Formula, Space group, System, Theory, Remark, Result
tetragonal ZrMoMnOs, I-4m2, -, DFT (r2SCAN), -, density of states within about 0.4 eV of the Fermi level 0.801 states/eV per atom; largest spin moment on one atom 3.046 μB
trigonal NiCuIn, P3m1, -, revPBE, -, density of states within about 0.4 eV of the Fermi level 0.564 states/eV per atom
tetragonal LiPbTiH6, P4_2/mmc, -, vdW-DF-cx, -, density of states within about 0.4 eV of the Fermi level 0.297 states/eV per atom
hexagonal LuLaRu6Si4, P6/mmm, -1% biaxial strain in the (0001) plane, DFT (r2SCAN), -, "density of states within about 0.4 eV of the Fermi level 0.759 states/eV per atom; mean in-plane stress, positive in tension -3.011 GPa"
CoCu2Pd3In6, P2/m, -, DFT (r2SCAN), -, density of states within about 0.4 eV of the Fermi level 0.431 states/eV per atom; spin polarisation near the Fermi level -19.66 %; largest spin moment on one atom 1.331 μB
rhombohedral Ti3Ta2Nb2N7, R3m, at 3 GPa, DFT (PBE), -, density of states within about 0.4 eV of the Fermi level 0.430 states/eV per atom
hexagonal Si3P4, P6_3/m, -, DFT (PBEsol), -, density of states within about 0.4 eV of the Fermi level 0.154 states/eV per atom
cubic AuO2, Fd-3m, -, DFT (r2SCAN), doubtful, density of states within about 0.4 eV of the Fermi level 0.837 states/eV per atom
Fe7Co4Ni3, Pm, +2.25% shear strain between [001] and [010], DFT (PBEsol), -, density of states within about 0.4 eV of the Fermi level 1.127 states/eV per atom; spin polarisation near the Fermi level -28.21 %; largest spin moment on one atom 2.529 μB; energy relative to the unstrained cell 2.224 meV/atom; shear stress 2.924 GPa
cubic Ti3CoSi8, Pm-3m, on the lattice of CoNi3Si8, DFT (LDA), -, density of states within about 0.4 eV of the Fermi level 0.575 states/eV per atom
tetragonal NiCu8Sb3, I-4m2, +1% uniaxial strain along [001], DFT (PBE), -, density of states within about 0.4 eV of the Fermi level 0.377 states/eV per atom
monoclinic TiMoGe4, P2/c, on the lattice of TiMoSi4, DFT (PBE), -, density of states within about 0.4 eV of the Fermi level 0.426 states/eV per atom
MnCoPd, I4mm, -, DFT (LDA), -, density of states within about 0.4 eV of the Fermi level 1.224 states/eV per atom; largest spin moment on one atom 2.650 μB
rhombohedral Ta4Nb3C7, R3m, -, DFT (PBEsol), -, density of states within about 0.4 eV of the Fermi level 0.328 states/eV per atom
hexagonal Ti2Co12P7, P-6, -, WC, -, density of states within about 0.4 eV of the Fermi level 0.834 states/eV per atom; largest spin moment on one atom 0.649 μB
monoclinic Mg10TlIn, C2, -1.2% biaxial strain in the (001) plane, DFT (r2SCAN), -, "density of states within about 0.4 eV of the Fermi level 0.357 states/eV per atom; energy relative to the unstrained cell 1.536 meV/atom; mean in-plane stress, positive in tension -0.912 GPa"
MoTe2, P21/m, -, DFT (LDA), -, density of states within about 0.4 eV of the Fermi level 0.379 states/eV per atom
orthorhombic Ti2Ta2NbVC6, Amm2, -4.5% uniaxial strain along [001], DFT (LDA), -, density of states within about 0.4 eV of the Fermi level 0.391 states/eV per atom
tetragonal CrRe2MoO12, P4mm, -, PBE+U, -, density of states within about 0.4 eV of the Fermi level 0.240 states/eV per atom
tetragonal Li2PbIn, I4/mmm, -, DFT (PBE), -, density of states within about 0.4 eV of the Fermi level 0.382 states/eV per atom; energy relative to the P4/mmm order with 67% unlike pairs 3.468 meV/atom
trigonal Ta2Re2SeTe7, P3m1, at 4.5 GPa, DFT (r2SCAN), -, density of states within about 0.4 eV of the Fermi level 0.675 states/eV per atom
TiOs2, P63/mmc, on the lattice of ZrOs2, DFT (r2SCAN), -, density of states within about 0.4 eV of the Fermi level 1.055 states/eV per atom
TaSi3C4, P3m1, -3% uniaxial strain along [11-20], DFT (PBE), -, "density of states within about 0.4 eV of the Fermi level 0.160 states/eV per atom; energy relative to the unstrained cell 12.67 meV/atom; uniaxial stress, positive in tension -12.05 GPa"
trigonal HfNb5CN5, P3m1, -, TPSS, -, density of states within about 0.4 eV of the Fermi level 0.388 states/eV per atom